Calculated properties

Task: estimate the r2SCAN+SOC result for Ga$_{4}$InAs$_{2}$Sb$_{3}$ (space group #160) (remark: doubtful: it includes the strain energy of another functional's geometry).
Answer: formation energy per atom -0.29 eV/atom

Q: What does r2SCAN-L give for Cu$_{2}$SiSe$_{3}$ (space group #44) (remark: doubtful: it includes the strain energy of another functional's geometry)?
A: The formation energy per atom is -0.29 eV/atom.